First-principles data

Crystal & Symmetry & Case & Theory & Remark & top zone-centre optical mode [cm^-1] \\
\hline
PbCdSe2 & Pmmn & - & LDA & without LO-TO splitting & 210 \\
Gd$_{2}$ScO$_{2}$ & I4/mmm & - & PET-OMat-S (machine-learned potential) & without LO-TO splitting & 480 \\
Cd$_{2}$Hg$_{3}$ZnS$_{6}$ & P3m1 & - & PET-OMat-S (machine-learned potential) & without LO-TO splitting & 299 \\
ScRuIn$_{5}$ & P4/mmm & - & HSE06 & without LO-TO splitting & 216 \\
UCd$_{2}$P$_{2}$O$_{10}$ & C2/m & - & PET-OMat-S (machine-learned potential) & without LO-TO splitting & 1021 \\
Ti6Cd2P & P-62m & - & PET-OMat-S (machine-learned potential) & without LO-TO splitting & 409 \\
C$_{10}$H$_{6}$Cl$_{2}$N$_{2}$S$_{2}$ & P$\bar{1}$ & at 3 GPa & rVV10 & without LO-TO splitting & 3181 \\
ZnSiO$_{3}$ & Ibam & +2% uniaxial strain along [001] & PBEsol & without LO-TO splitting & 1067 \\
Fr3CuAg2Bi2 & C2/m & - & PBEsol & without LO-TO splitting & 210 \\
LaFeN$_{2}$ & P3$_{1}$21 & - & MACE-MPA-0 (machine-learned potential) & without LO-TO splitting & 619 \\
Co$_{4}$Mn$_{3}$ & R$\bar{3}$m & - & SevenNet-l3i5 (machine-learned potential) & without LO-TO splitting & 450 \\
C$_{28}$H$_{26}$N$_{4}$S$_{4}$ & P$\bar{1}$ & at 4.5 GPa & rVV10 & doubtful: the cell isn't fully relaxed; without LO-TO splitting & 3070 \\
Ba2BiBr & R-3m & - & PBEsol & without LO-TO splitting & 103 \\
SrMgAg$_{2}$In$_{2}$ & P$\bar{3}$m1 & - & PET-OMat-S (machine-learned potential) & without LO-TO splitting & 171 \\
Sr$_{7}$Bi$_{3}$O$_{2}$ & I4/mmm & - & MACE-MPA-0 (machine-learned potential) & without LO-TO splitting & 215 \\
C$_{4}$H$_{5}$N$_{3}$O$_{5}$ & P$\bar{1}$ & - & rVV10 & without LO-TO splitting & 3442 \\
GaIn$_{5}$N$_{3}$Sb$_{3}$ & Pmm2 & - & SevenNet-l3i5 (machine-learned potential) & doubtful: it relaxed to a cell whose proportions differ from the given one's by over 8%; without LO-TO splitting & 468 \\
K5AuO2Se & P4/mmm & - & PBEsol & without LO-TO splitting & 607 \\
Mg$_{2}$Cu & Fm$\bar{3}$m & on the lattice of Mg2Ni & r2SCAN & without LO-TO splitting & 277 \\
Na$_{2}$SnF$_{6}$ & P$\bar{3}$1m & - & PET-MAD-S 1.6 (machine-learned potential) & without LO-TO splitting & 570 \\
InGa$_{6}$As$_{5}$Bi$_{2}$ & Imm2 & - & PET-MAD-S 1.6 (machine-learned potential) & without LO-TO splitting & 262 \\
Fe$_{2}$AsCl & R3m & - & MACE-MPA-0 (machine-learned potential) & without LO-TO splitting & 254 \\
As$_{2}$SSe$_{2}$ & R$\bar{3}$m & - & PET-OMat-S+D3(BJ) (machine-learned potential) & without LO-TO splitting & 258 \\
RhCu$_{3}$Al$_{3}$ & R3m & - & PET-OMat-S (machine-learned potential) & without LO-TO splitting & 325 \\
KRuAlH$_{6}$ & P312 & - & PBEsol & without LO-TO splitting & 1928 \\
V$_{2}$CoGa & Ama2 & - & MACE-MPA-0 (machine-learned potential) & without LO-TO splitting & 233 \\
PbZn$_{3}$S$_{3}$Te & R3m & - & MACE-MPA-0 (machine-learned potential) & without LO-TO splitting & 279 \\
NiAuCu$_{2}$In$_{8}$ & I4/mmm & - & HSE06 & without LO-TO splitting & 184 \\
ordered Zn$_{0.5}$Cd$_{1.5}$TaPd$_{9}$ & I4mm & - & PET-OMAD-S (machine-learned potential) & without LO-TO splitting & 228 \\
Al$_{2}$B$_{4}$PAs$_{5}$ & Cm & - & SevenNet-l3i5 (machine-learned potential) & without LO-TO splitting & 691 \\
Ag$_{12}$In$_{3}$Sn & P4/mmm & - & PET-OMat-S (machine-learned potential) & without LO-TO splitting & 137 \\
Li$_{3}$AcAs$_{2}$ & P$\bar{3}$m1 & - & PBEsol & without LO-TO splitting & 399 \\